First-principles data

hybrid DFT (HSE06) run on MgNiSn2 (Cmmm), (100) surface, 4.6 Å thick film finished: calculated E_g = 0.00 eV
hybrid DFT (HSE06) run on NbW (Cmmm), (010) surface, 4.5 Å film finished: calculated E_g = 0.00 eV
DFT (PBEsol) run on TaIrZn2 (F-43m) finished: calculated E_g = 0.15 eV
hybrid DFT (HSE06) run on Zn2AlInN2O2 (Pc) finished: calculated E_g = 2.27 eV